DFT results

ZrTiSe₂Te₂, neutral Te on the Se site (Te_Se) in a sheet, 36-atom supercell, referenced to the pure elements; r2SCAN; E_form: 0.75 eV
orthorhombic Mg₃HgS₄ [No. 65], neutral S on the Hg site (S_Hg), 32-atom supercell, referenced to the pure elements; PBEsol; E_form: 1.62 eV
In7NP6 [Imm2], neutral In vacancy (site 3 of 4), 28-atom cell, from the pure elements; PBEsol+D3(BJ) (remark: doubtful: it includes the strain energy of another functional's geometry); E_form: 4.78 eV
tetragonal HfCoIn₅ [No. 123], neutral Co-site vacancy (V_Co), 28-atom supercell, referenced to the pure elements; r2SCAN; E_form: 0.00 eV
rhombohedral Zr₄C₃P [No. 166], neutral N interstitial defect (Nᵢ), 32-atom supercell, referenced to the pure elements; r2SCAN; E_form: 1.80 eV
trigonal HfZr₃Sb₂As₂ [No. 156], neutral Zr-site vacancy (V_Zr) (site 3 of 3), 32-atom supercell, referenced to the pure elements; optB86b-vdW (remark: doubtful: it includes the strain energy of another functional's geometry); E_form: 2.87 eV
Zr2CuTe4 [Fd-3m], neutral Zr-on-Cu antisite, 28-atom cell, from the pure elements; vdW-DF3-opt2 (remark: doubtful: it includes the strain energy of another functional's geometry); E_form: 0.86 eV
Ga2AlSb3 [Pmm2], neutral Ga-on-Sb antisite (site 1 of 4), 24-atom cell, from the pure elements; PBEsol; E_form: 1.38 eV
HfVBr6 [P-31m], neutral Li interstitial, 24-atom cell, from the pure elements; vdW-DF-C09; E_form: -1.64 eV
AuAlS2 [P2/c], neutral Al vacancy, 32-atom cell, from the pure elements; r2SCAN; E_form: 5.66 eV
Zr2Cu2Si2AsP [P4mm], neutral P vacancy, 32-atom cell, from the pure elements; PET-OMAD-S (machine-learned potential); E_form: 2.46 eV
tetragonal LuPt₂Si₂ [No. 129], neutral Pt-site vacancy (V_Pt) (5-fold site), 30-atom supercell, referenced to the pure elements; r2SCAN; E_form: 3.16 eV
hexagonal HfPdNiAl [No. 187], neutral Ni on the Pd site (Ni_Pd), 32-atom supercell, referenced to the pure elements; optB88-vdW (remark: doubtful: it includes the strain energy of another functional's geometry); E_form: 0.24 eV
Ca2Pt4GaSn3 [P-4m2], neutral Ca vacancy, 30-atom cell, from the pure elements; r2SCAN; E_form: 3.32 eV
monoclinic Hf₃Nb₄C₂N₅ [No. 8], neutral N-site vacancy (V_N) (site 3 of 5), 42-atom supercell, referenced to the pure elements; r²SCAN+SOC (remark: doubtful: it includes the strain energy of another functional's geometry); E_form: 3.16 eV
tetragonal Sr₂MgIr₃Sb₄ [No. 115], neutral Sb on the Ir site (Sb_Ir) (4-fold site), 30-atom supercell, referenced to the pure elements; r²SCAN+SOC (remark: doubtful: it includes the strain energy of another functional's geometry); E_form: 0.22 eV
Pb2CdS3 [P-3m1], neutral Cd vacancy, 24-atom cell, from the pure elements; vdW-DF-cx (remark: doubtful: it includes the strain energy of another functional's geometry); E_form: 2.46 eV
InGa4AlAs6 [Pm], neutral In vacancy, 48-atom cell, from the pure elements; vdW-DF3-opt2 (remark: doubtful: it includes the strain energy of another functional's geometry); E_form: 2.32 eV
Mg2RuSn [P63/mmc], neutral Mg-on-Ru antisite, 32-atom cell, from the pure elements; PET-OMAD-S (machine-learned potential); E_form: 0.75 eV
monoclinic Ga₄P₃As [No. 9], neutral H interstitial defect (Hᵢ), 32-atom supercell, referenced to the pure elements; SevenNet-0 (machine-learned potential); E_form: 0.63 eV
monoclinic Pb₄S₃Se [No. 10], neutral Se-site vacancy (V_Se), 32-atom supercell, referenced to the pure elements; HSE06 (remark: doubtful: it includes the strain energy of another functional's geometry); E_form: 2.25 eV
monoclinic Ga₃Al₅P₆As₂ [No. 6], neutral As on the P site (As_P) (site 1 of 6), 32-atom supercell, referenced to the pure elements; PBEsol; E_form: 0.28 eV
tetragonal FeBiO₄ [No. 109], neutral Bi on the Fe site (Bi_Fe), 36-atom supercell, referenced to the pure elements; HSE06 (remark: doubtful: it includes the strain energy of another functional's geometry); E_form: 5.45 eV
cubic ZnSn₂ [No. 225], neutral Sn-site vacancy (V_Sn), tin-rich, 24 atoms/cell; vdW-DF3-opt1 (remark: doubtful: it includes the strain energy of another functional's geometry); E_form: 0.76 eV